Y$_2$C electride by r²SCAN+rVV10 → cohesive energy per atom 5.89 eV atom⁻¹
monoclinic Bi$_2$O$_3$, structure from r2SCAN relaxation by RPA → cohesive energy per atom 3.78 eV atom⁻¹; vs experiment: cohesive energy 1735.6 kJ/mol (298 K, enthalpy of atomisation at 298.15 K)
barite (BaSO$_4$) by r2SCAN meta-GGA → cohesive energy per atom 5.15 eV atom⁻¹; vs experiment: cohesive energy 2929 kJ/mol, or 5.06 eV per atom (298 K, standard enthalpy of atomisation)
zinc molybdenum oxide ZnMoO$_4$ (P$\bar{1}$, #2) by r²SCAN+rVV10 → cohesive energy per atom 5.17 eV atom⁻¹
intermetallic ScAu (Pm$\bar{3}$m, #221) by r²SCAN+rVV10 → cohesive energy per atom 4.86 eV atom⁻¹
rhodium germanide RhGe (Pnma, #62) by r2SCAN meta-GGA → cohesive energy per atom 5.22 eV atom⁻¹
hexagonal Mn5Si3 (P63/mcm) by r²SCAN+rVV10 → cohesive energy per atom 4.37 eV atom⁻¹
marcasite-type RuSb$_2$ by r2SCAN meta-GGA → cohesive energy per atom 4.08 eV atom⁻¹
KV$_2$O$_{13}$I$_3$ (Ima2, #46) by r2SCAN meta-GGA → cohesive energy per atom 3.94 eV atom⁻¹
forsterite (Mg$_2$SiO$_4$) by r2SCAN meta-GGA → cohesive energy per atom 5.86 eV atom⁻¹
Heusler InTiPd$_2$ by r2SCAN meta-GGA → cohesive energy per atom 4.43 eV atom⁻¹
aragonite CaCO$_3$ by r2SCAN meta-GGA → cohesive energy per atom 6.08 eV atom⁻¹; vs experiment: CaCO3 (R-3c): cohesive energy 2850 kJ/mol (standard enthalpy of atomisation)